Calculated properties

With DFT-PBEsol, we obtain for half-Heusler TiPdGe a theoretical band-gap energy of 0.7 eV.
Calculations on cubic ScPtSb (space group F4̄3m) (cell parameters taken from ScNiSb) with GW (G0W0 from PBEsol) yield a theoretical band-gap energy of 1.0 eV.
Calculations on BeSO4 (space group I-4) (+2.4% biaxial strain in the (001) plane) with DFT-PBEsol yield a theoretical band-gap energy of 7.0 eV.
Calculations on CuAu-ordered Ga₀.₅Al₀.₅N ((001) plane strained biaxially by +2.4%, remaining dimensions unchanged) with PBE+D3(BJ) yield a theoretical band-gap energy of 2.6 eV.
Calculations on CuPt-ordered In₀.₅Ga₀.₅P (space group R3m) with HSE06@PBE yield a theoretical band-gap energy of 1.4 eV. Experimentally, it has a band gap of 1.85 eV (CuPt-ordered, 298 K, ordered alloy, smallest gap observed).
With vdW-DF-C09, we obtain for tetragonal HfSiC₂ (space group P4̄m2) ((001) in-plane biaxial strain of +1.5%) a theoretical band-gap energy of 0.0 eV.
With HSE06@PBE, we obtain for cubic CdAl₂O₄ (cadmium aluminum oxide) (space group Fd3̄m) (cell parameters taken from ZnAl₂O₄) a theoretical band-gap energy of 5.0 eV.
With GW (G0W0 from PBE), we obtain for antifluorite disodium sulfide (at p = 4 GPa) a theoretical band-gap energy of 4.7 eV.